Simulation summary

amorphous InGaZnO4, O atom (bonded to 1 In, 1 Ga and 1 Zn; 3.05 Å from the defect) at an O vacancy holding one H (charge +1; as H on metal; the missing O was bonded to 2 Ga and 1 Zn; nearest metals Ga at 1.8 Å, Zn at 2.0 Å, Ga at 2.8 Å, In at 2.9 Å and In at 3.4 Å) by LAK on r2SCAN geometries (remark: such values missed their lab check; a learned potential made the glass; includes a lasting rearrangement of the glass) -> quadrupole coupling C_Q of ¹⁷O 4.87 MHz